Simulation summary

Calculations on the reaction [C6H7N]* + HfCl4 → [C6H7N]·HfCl4 at a full inhibitor layer of aniline (bound by aniline → aniline*; 3.3 per nm²) on a-HfO2 with 6.7 F/nm² (1.19 nm² cell, gas at 10 Pa) with transition-state theory on r2SCAN+rVV10 (remark: not checked against measurements; an unconfirmed saddle; one patch of a glass that a learned potential made; the slab has a lower form; with estimated vibrations) yield a log10 of the net rate per site in s⁻¹, ignoring competing reactions (150 °C) of -4.4, a log10 of the net rate per site in s⁻¹, ignoring competing reactions (250 °C) of -2.7 and a log10 of the net rate per site in s⁻¹, ignoring competing reactions (350 °C) of -2.1.

With transition-state theory on r2SCAN+rVV10, we obtain for the reaction C4H9S* + H2O → Et2S + OH* at a full inhibitor layer of diethyl sulfide (bound by Et2S → C4H9S* + ½ H2; 2.7 per nm²) on clean copper (111) surface (1.48 nm² cell, gas at 10 Pa) (remark: this method missed its lab check on layers' densities and losses) a log10 of the net rate per site in s⁻¹, ignoring competing reactions (150 °C) of -0.5, a log10 of the net rate per site in s⁻¹, ignoring competing reactions (250 °C) of -0.2, a log10 of the net rate per site in s⁻¹, ignoring competing reactions (350 °C) of 0.0 and a log10 of the net rate per site in s⁻¹, ignoring competing reactions (450 °C) of 0.2.

With transition-state theory on HSE06-D3(BJ)//r2SCAN+rVV10, we obtain for the reaction [C5H4N]H* + Ru(EtCp)2 → [C5H4N]Ru(EtCp)* + EtCpH (Ru(EtCp)2 = bis(ethylcyclopentadienyl)ruthenium) at a full inhibitor layer of pyridine (bound by pyridine → C5H4N* + H*; 2.0 per nm²) on amorphous MoO3 with 4.1 OH per nm² (a model of molybdenum's native oxide) (1.46 nm² cell, gas at 10 Pa) (remark: not checked against measurements; a structure isn't fully relaxed; from a constrained structure, not a true saddle; its electronic state is in doubt; one patch of a glass that a learned potential made; the separated products may be too high; with estimated vibrations) a log10 of the net rate per site in s⁻¹, ignoring competing reactions (150 °C) of -30.0, a log10 of the net rate per site in s⁻¹, ignoring competing reactions (250 °C) of -24.3 and a log10 of the net rate per site in s⁻¹, ignoring competing reactions (350 °C) of -20.5.

Calculations on the reaction C2H3O2* + N2H4 → AcOH + NHNH2* at a full inhibitor layer of acetic acid (bound by AcOH + OH* → C2H3O2* + H2O; 0.7 per nm²) on methylated amorphous SiO2 (a model of SiOCH), with 2.8 Si-CH3 and 1.4 OH per nm² (1.45 nm² cell, gas at 10 Pa) with transition-state theory on optB88-vdW//r2SCAN+rVV10 (remark: r2SCAN+rVV10 missed its lab check on layers' densities and losses; a higher saddle may lie on the way; one patch of a glass that a learned potential made; the slab may have a lower form) yield a log10 of the net rate per site in s⁻¹, ignoring competing reactions (150 °C) of -2.3, a log10 of the net rate per site in s⁻¹, ignoring competing reactions (250 °C) of -1.9, a log10 of the net rate per site in s⁻¹, ignoring competing reactions (350 °C) of -1.6 and a log10 of the net rate per site in s⁻¹, ignoring competing reactions (450 °C) of -1.4.

With transition-state theory on r2SCAN+rVV10, we obtain for the reaction Ru(cymene)(chd) → Ru(cymene)* + chd (with further changes of bonds; Ru(cymene)(chd) = (1,3-cyclohexadiene)(p-cymene)ruthenium) on TiN(111), with a full layer of O in the places of the next N, and H on one O in three (0.93 nm² cell, gas at 10 Pa) (remark: this method missed its lab check on sticking probabilities; crowded by its periodic images; other bonds change too; with estimated vibrations) a log10 of the net rate per site in s⁻¹, ignoring competing reactions (150 °C) of -9.5, a log10 of the net rate per site in s⁻¹, ignoring competing reactions (250 °C) of -7.3, a log10 of the net rate per site in s⁻¹, ignoring competing reactions (350 °C) of -6.2 and a log10 of the net rate per site in s⁻¹, ignoring competing reactions (450 °C) of -5.4.

With transition-state theory on r2SCAN+rVV10, we obtain for the reaction [C6H5N]H* + Hf(OtBu)4 → [C6H5N]Hf(OtBu)3* + tBuOH (Hf(OtBu)4 = tetrakis(tert-butoxo)hafnium) at a full inhibitor layer of aniline (bound by aniline → C6H6N* + ½ H2; 1.9 per nm²) on clean ruthenium (0001) surface (1.57 nm² cell, gas at 10 Pa) (remark: not checked against measurements; with estimated vibrations) a log10 of the net rate per site in s⁻¹, ignoring competing reactions (150 °C) of 3.4, a log10 of the net rate per site in s⁻¹, ignoring competing reactions (250 °C) of 1.9 and a log10 of the net rate per site in s⁻¹, ignoring competing reactions (350 °C) of 0.8.

Calculations on the reaction Si-H* + B2H6 → Si-B2H5* + H2 on Si0.5Ge0.5(100)-(2×1), with one H on each dimer atom (1.22 nm² cell, gas at 10 Pa) with transition-state theory on ωB97M-V//r2SCAN+rVV10 (remark: r2SCAN+rVV10 missed its lab check on sticking probabilities; an approximate top, which may be no true saddle; one random arrangement of the alloy; with estimated vibrations) yield a log10 of the net rate per site in s⁻¹, ignoring competing reactions (150 °C) of -17.9, a log10 of the net rate per site in s⁻¹, ignoring competing reactions (250 °C) of -14.1, a log10 of the net rate per site in s⁻¹, ignoring competing reactions (350 °C) of -11.4 and a log10 of the net rate per site in s⁻¹, ignoring competing reactions (450 °C) of -9.5.

Calculations on the reaction Mo(cht)(CO)3 → Mo(cht)(CO)2* + CO* (Mo(cht)(CO)3 = tricarbonyl(cycloheptatriene)molybdenum) at a full inhibitor layer of pyridine (bound by pyridine → C5H4N* + ½ H2; 4.7 per nm²) on clean tungsten (110) surface (1.48 nm² cell, gas at 10 Pa) with transition-state theory on rev-vdW-DF2//r2SCAN+rVV10 (remark: not checked against measurements; a higher saddle may lie on the way; the inhibitors move aside, over an unknown barrier; with estimated vibrations) yield a log10 of the net rate per site in s⁻¹, ignoring competing reactions (150 °C) of -31.2, a log10 of the net rate per site in s⁻¹, ignoring competing reactions (250 °C) of -26.1 and a log10 of the net rate per site in s⁻¹, ignoring competing reactions (350 °C) of -22.6.

With transition-state theory on optB88-vdW//r2SCAN+rVV10, we obtain for the reaction O-H* + HfCl4 → O-HfCl3* + HCl at a full inhibitor layer of butylphosphonic acid (bound by BuPO3H2 + OH* → PC4H10O3* + H2O; 1.4 per nm²) on amorphous WO3 with 4.1 OH per nm² (a model of tungsten's native oxide) (1.46 nm² cell, gas at 10 Pa) (remark: not checked against measurements; one patch of a glass that a learned potential made; with estimated vibrations) a log10 of the net rate per site in s⁻¹, ignoring competing reactions (150 °C) of 3.8, a log10 of the net rate per site in s⁻¹, ignoring competing reactions (250 °C) of 3.6 and a log10 of the net rate per site in s⁻¹, ignoring competing reactions (350 °C) of 3.1.